Nb2Mo2O11 in R-3m / mTASK / electron effective mass 0.71 m_e
GaSc3O6 in R-3 / hybrid DFT (HSE06) / calculated widest gap near the Fermi level 6.260 eV / calculated gap between filled and empty levels 6.260 eV
MoWNb2 in F-43m / SevenNet-0 (machine-learned potential) / shear modulus (Hill average) 35.20 GPa / Young's modulus (Hill average) 100.8 GPa / elastic constant C11 287.8 GPa / elastic constant C12 224.9 GPa / elastic constant C44 37.93 GPa / Poisson's ratio (Hill average) 0.432
Zn4Pt5Sc in P4/mmm / PET-OMat-S (machine-learned potential) (remark: without LO-TO splitting) / highest zone-center phonon 249 cm-1
ZnSc2Mg in Fm-3m, (1 1 0) facet, 7.3 Å thick film / BEEF-vdW / work function 4.03 eV
Al2InP2Sb in I-4m2, (1 0 0) facet, 6.2 Å thick film / sX-LDA / calculated smallest direct gap 0.716 eV
Ga3In3PSb5 in Pmm2, neutral antisite gallium on the antimony sublattice (site 2 of 3), 24-site supercell, all Δμ = 0 relative to the elemental phases / r²SCAN+SOC (remark: doubtful: it includes the strain energy of another functional's geometry) / formation energy 1.37 eV
ZnTiO3 in Cmc21, (110) surface, 11.8 Å film / DFT (r2SCAN) / electron affinity 4.27 eV